Simulation summary

formula & space group & system & method & remark & result & expt. \\
\hline
Pt2Mo3Ta3 & R32 & - & HSE06 & - & density of states within about 0.4 eV of the Fermi level 0.754 states/eV per atom; highest zone-centre vibration of the computed cell 261.6 cm⁻¹ & - \\
AlGa2Tl2As5 & I-4m2 & - & HSE06 & - & energy of formation -0.26 eV/atom & - \\
8H-SiC & P63mc & - & HSE06 & - & calculated band gap 2.68 eV & band gap 2.86 eV (8H, indirect, exciton gap) \\
HfNb2N & P4/nmm & - & MACE-MPA-0 (machine-learned potential) & - & elastic constant C44 20.06 GPa; Poisson's ratio (Hill average) 0.401; longitudinal speed of sound in a polycrystal 5.119 km/s; transverse speed of sound in a polycrystal 2.085 km/s; elastic Debye temperature 284.3 K & - \\
In4NP3 & Amm2 & - & PET-MAD-S 1.6 (machine-learned potential) & without LO-TO splitting & top optical phonon 449 cm-1 & - \\
H3SBr & R3m & -3% uniaxial strain along [1-100] & HSE06+D3 & without LO-TO splitting & top optical phonon 2256 cm-1 & - \\
Pt2Ru4NbTa & I4/mmm & - & PBEsol & without LO-TO splitting & top optical phonon 246 cm-1 & - \\
AlMoMnW & F-43m & - & PBEsol & - & elastic constant C12 173.8 GPa; elastic constant C44 111.5 GPa; largest spin moment on one atom 1.576 μB; Poisson's ratio (Hill average) 0.317; longitudinal speed of sound in a polycrystal 5.635 km/s; transverse speed of sound in a polycrystal 2.915 km/s & - \\
TaNbC & P31m & - & optB86b-vdW & - & density of states within about 0.2 eV of the Fermi level 0.392 states/eV per atom & - \\
ZnIr2Si & P4/mmm & - & HSE06 & - & lowest optical phonon at the zone centre (negative if imaginary) 62.41 cm⁻¹ & - \\
AlIn2PSb2 & Cm & - & HSE06 & without LO-TO splitting & top optical phonon 410 cm-1 & - \\
BeRb2Cs2P2 & R-3m & - & RS-DDH & - & calculated band gap 2.16 eV & - \\
HfCu2 & P6/mmm & +1.5% biaxial strain in the (0001) plane & HSE06 & doubtful & energy relative to the unstrained cell 6.095 meV/atom & - \\
Ba3B2Ti3O12 & P-62m & +1.6% (0001) biaxial strain & PET-OMat-S+D3(BJ) (machine-learned potential) & - & energy relative to the unstrained cell 4.861 meV/atom; mean in-plane stress, positive in tension 3.598 GPa & - \\
Sn4Se3Te & R-3m & -0.75% biaxial strain in the (0001) plane & PBEsol & - & strain normal to the (0001) plane 0.842 % & - \\
AlRu2Mn & R-3m & - & MS2 & - & calculated band gap 0.00 eV & - \\